Calculations on manganese at a substitutional site in diamond cubic silicon (Fd$\bar{3}$m, #227) (charge -1, spin 2, about Cs symmetry, nucleus: Si with 3 Si at 2.32 to 2.36 Å and 1 Mn at 2.43 Å, 2.43 Å from the atom with the most spin, mean of 2 alike) with HSE06 (remark: may be spin-contaminated; the isotropic part lacks core polarization) yield an isotropic ²⁹Si hyperfine coupling a of 25.7 MHz and an axial ²⁹Si hyperfine coupling b (A∥ = a + 2b) of 1.79 MHz.
Calculations on tetragonal PbTiO$_{3}$ with F replacing O at a head-to-tail 90° (101) domain wall (charge +1, defect at (0.5, 0.5, 0) of the non-polar parent's cell, one defect per 89 Å² of wall) with PBEsol on r²SCAN+rVV10 geometries (remark: not checked against measurements; the periodic cell distorts the wall's potential step; uncorrected for its images' field, which can attract the wall) yield a binding energy to the wall (positive if they attract) of 0.188 eV and a size of its energy difference between the two domains of 0.030 eV.
With PBE0-D3(BJ), we obtain for the gas-phase reaction Mo(OMe)4 → Mo(OMe)3 + OMe (remark: a ground state's spin is unsure) a Mo-O distance to the leaving ligand in the reactant of 1.856 Å, a total Wiberg-Mayer bond order to the leaving ligand of 0.97, a relaxed force constant of the bond that breaks of 379 N/m, a Bader charge on the leaving ligand in the reactant of -0.53 e and an electronic dissociation energy to unrelaxed fragments of 415 kJ/mol.
With scalar-relativistic r²SCAN, we obtain for an isolated neutral P–Ti atom pair (lowest electronic state found, relative to the separate atoms) (remark: not checked against measurements) an interaction energy (0.15 Å apart) of 11367.7 eV, an interaction energy (0.2 Å apart) of 6512.0 eV, an interaction energy (0.25 Å apart) of 4147.4 eV, an interaction energy (0.3 Å apart) of 2821.2 eV, an interaction energy (0.35 Å apart) of 1925.6 eV and an interaction energy (0.4 Å apart) of 1353.0 eV.
Calculations on NaCl-type Al$_{0.83}$Sc$_{0.17}$N with Ga substituting 50% of the cations (stress-free, one quasi-random Ga24Al16Sc8N48 cell) with LDA (remark: the same calculation in r2SCAN+rVV10 missed its lab check) yield an energy relative to the wurtzite phase of 406.4 meV per formula unit.
Calculations on the gas-phase reaction ScCl3(OMe2) → ScCl3 + Me2O with ωB97M(2)//PBE0-D3(BJ) (remark: not checked against measurements) yield a bond dissociation enthalpy at 298 K of 149.9 kJ/mol.
Calculations on silicon at a substitutional site in germanium-I (neutral) with HSE06 (partly with r²SCAN force constants) + T-matrix and Boltzmann transport (remark: the same calculation in r2SCAN missed its lab check) yield a lattice thermal conductivity at 300 K (1e17 defects/cm³) of 66.5 W/(m K), a lattice thermal conductivity at 300 K (1e18 defects/cm³) of 66.4 W/(m K), a lattice thermal conductivity at 300 K (1e19 defects/cm³) of 65.5 W/(m K), a lattice thermal conductivity at 300 K (1e20 defects/cm³) of 58.8 W/(m K) and a lattice thermal conductivity at 300 K (1e21 defects/cm³) of 38.1 W/(m K).
Calculations on an In atom (neighbours O at 2.06, 2.07, 2.10 and 2.15 Å; H at 1.87 Å; nearest metal In at 3.32 Å; 1.87 Å from the defect) at an O vacancy holding one H (charge -1; as H on metal; the missing O was bonded to 3 In and 1 Ga; nearest metals Ga at 1.6 Å, In at 1.7 Å, In at 2.3 Å, In at 2.5 Å and Ga at 3.7 Å) in In-Ga-Zn oxide (amorphous, 3:2:1 metal atomic ratio) with HSE06 ΔSCF on r²SCAN geometries (remark: not checked against measurements; a learned potential made the glass; it may ionize in a larger cell; metals trap two of the electrons, and in HSE06 such forms are almost never as stable as charge +1; without the cell's charged background, about 0.2 eV higher per unit of positive charge) yield a core-level In 3d binding-energy shift (relative to its element's mean in the defect-free film) of -0.06 eV.
Calculations on the gas-phase reaction Si(OMe)3(acac) → Si(OMe)3 + acac (acac: acetylacetonato) with PBE0-D3(BJ) (remark: not checked against measurements) yield a bond dissociation enthalpy at 298 K of 413.3 kJ/mol and a reaction entropy at 298 K and 1 bar of 239 J/(mol K).
With DLPNO-CCSD(T)/CBS//B3LYP-D4 plus ωB97M-V/SMD solvation, we obtain for the Si–H bond-breaking reaction of SiF$_{3}$-H with HF in water (3 further explicit waters, etchant at 1 mol/L, associative path) (remark: this method missed its lab check) a Gibbs energy of the reactant complex relative to the separated reactants (25 °C) of 31.3 kJ/mol, a Gibbs energy of the first intermediate relative to the separated reactants (adduct, 25 °C) of 7.2 kJ/mol, a Gibbs energy of the second transition state relative to the separated reactants (Si-O forms, 25 °C) of 35.6 kJ/mol, a Gibbs energy of the second intermediate relative to the separated reactants (adduct, 25 °C) of 33.5 kJ/mol, a Gibbs energy of the third transition state relative to the separated reactants (Si-H breaks and H transfer, 25 °C) of 59.6 kJ/mol and a Gibbs energy of the product complex relative to the separated reactants (25 °C) of -76.9 kJ/mol.
With rev-vdW-DF2, we obtain for the reaction WCl6* + Si* → WCl5* + SiCl* on Si-terminated tetragonal WSi2(112) a W-Cl distance in the transition state (breaking bond) of 4.19 Å, a Cl-Si distance in the transition state (forming bond) of 2.25 Å, a magnitude of the transition state's imaginary frequency (rigid slab) of 95 cm-1, a net Bader charge on the adsorbate in the transition state of -0.87 e and a zero-point correction to the forward barrier of 0.00 eV.
Calculations on dissociative electron attachment to gas-phase ICl yielding Cl⁻ and I with CCSD(T)//ωB97X-D3(BJ) (remark: not checked against measurements) yield a thermochemical threshold energy at 0 K of -1.49 eV.